DFT results

amorphous InGaZnO4 cooled from the melt at 3 K/ps, Zn atom (bonded to 4 O; 2.96 Å from the defect) at an O vacancy holding one H (charge +1; as H on metal; the missing O was bonded to 3 Ga; nearest metals Ga at 1.6 Å, Ga at 2.1 Å, Ga at 2.7 Å, Ga at 2.8 Å and In at 3.3 Å)
functional: r2SCAN
remark: not checked against measurements; a learned potential made the glass; includes a lasting rearrangement of the glass; without the cell's charged background, about 0.2 eV higher per unit of positive charge; with the core hole its sign may differ
initial-state Zn 1s binding-energy shift (relative to its element's mean in the defect-free film): -0.26 eV
initial-state Zn 1s binding-energy shift (relative to the same atom without the defect): -0.08 eV